Within HSE06 on r²SCAN+rVV10 geometries, polar o-ZrO$_{2}$ with 6.25% of the cations replaced by Ce ((111) film at +2% biaxial strain, one quasi-random Zr30Ce2O64 cell, uniform polarization reversal with oxygen crossing the cation planes, through Pbcm) is found to have a calculated energy gap (at the transition state) of 3.8 eV. Within LDA, zinc blende Ga$_{0.75}$Sc$_{0.25}$N in which O replaces 12.5% of the anions and 4.17% of the cation sites are vacant for charge compensation (stress-free, one quasi-random Ga34Sc12N42O6 cell) (remark: the same calculation in HSE06 missed its lab check) is found to have a calculated energy gap (counting any defect levels) of 1.5 eV. the tetragonal P42/nmc phase of Hf$_{0.5}$Zr$_{0.5}$O$_{2}$ with La (3.12% of cation sites) and Ga (3.12% of cation sites), charge-balanced by vacancies on 1.56% of the O sublattice (stress-free, one quasi-random Hf15Zr15LaGaO63 cell) was studied in PBEsol (remark: not checked against measurements; the tetragonal cell is distorted, and is tetragonal only on average), where its calculated energy gap (counting any defect levels) equals 4.1 eV. Within G0W0@PBEsol on r²SCAN+rVV10 geometries, TiO$_{2}$ (structure type: anatase) ((101) film at +0.5% biaxial strain, space group C2/m) (remark: not checked against measurements) is found to have a calculated energy gap of 3.9 eV. Within r²SCAN, layered hexagonal GaN, held flat (clamped to the wurtzite phase's (0001) plane at 0% biaxial strain) (remark: the same calculation in HSE06 missed its lab check) is found to have a calculated energy gap of 2.4 eV. orthorhombic Pca21 ZrO$_{2}$ in which Ce occupies 12.5% of the cation sites as a cluster of neighbouring dopants (stress-free, Zr28Ce4O64 cell, uniform polarization reversal through the tetragonal structure) was studied in HSE06 on r²SCAN+rVV10 geometries, where its calculated energy gap (at the transition state) equals 4.0 eV. rock salt Al0.67Sc0.33N with Ti on 18.8% of the cation sites and compensating vacancies on 6.25% of the cation sites (stress-free, one quasi-random Al20Sc16Ti9N48 cell) was studied in HSE06 on r²SCAN+rVV10 geometries (remark: this method missed its lab check), where its calculated energy gap (counting any defect levels) equals 1.1 eV. Within HSE06 on r²SCAN+rVV10 geometries, wurtzite GaN co-doped with Ca (8.33% of cation sites) and Ti (8.33% of cation sites) (stress-free, one quasi-random Ga40Ca4Ti4N48 cell) (remark: this method missed its lab check) is found to have a calculated energy gap (counting any defect levels) of 3.0 eV.